| Crystal | Space group | System | Method | Remark | Result |
|---|---|---|---|---|---|
| a-In₂O₃ | - | O atom (bonded to 4 In; 3.90 Å from the defect) at interstitial H (charge +1; as a hydroxyl; nearest metals In at 2.6 Å, In at 2.6 Å, In at 2.6 Å, In at 2.7 Å and In at 2.8 Å) | r²SCAN | not checked against measurements; a learned potential made the glass; without the cell's charged background, about 0.2 eV higher per unit of positive charge; with the core hole its sign may differ | initial-state O 1s binding-energy shift (relative to its element's mean in the defect-free film) 0.32 eV; initial-state O 1s binding-energy shift (relative to the same atom without the defect) 0.15 eV |
| Zn_2 adsorbed on pristine rutile TiO₂(110) | - | lowest-energy structure lying parallel to the surface | r²SCAN+rVV10 | depends on the slab's thickness | shortest Zn-Zn distance within the cluster 2.50 Å; shortest distance to a surface O atom 1.93 Å; net Bader charge on the cluster 1.41 e; net Hirshfeld spin moment on the cluster 0.0 μB; adhesion energy against the free cluster frozen in this shape (positive if bound) 1.84 eV |
| Al₇InN₈ | Cm, No. 8 | Pt_Al, ordered alloy, Wyckoff position 2a, coordinated by 4 N at an average distance of 1.91 Å | r²SCAN | the spin is unsure | unpaired electrons (charge +2) 1; unpaired electrons (charge +1) 2; unpaired electrons (charge 0) 3; unpaired electrons (charge -2) 1; unpaired electrons (charge -3) 0.0; local moment on the Pt atom (charge +2, in its PAW sphere) 0.42 μB |
| bare InAs(110) surface | - | band of the rock of CH3 bonded to N (the lower in wavenumber of 2 such; 3 modes per cell) at the reacting site after the step SiMe3(NMe2) → SiMe3* + NMe2*, supercell cross-section 1.6 nm² | GGA-PBEsol | not checked against measurements; the product may have lower forms | infrared intensity (per cell, field normal to the surface) 1.4 km/mol |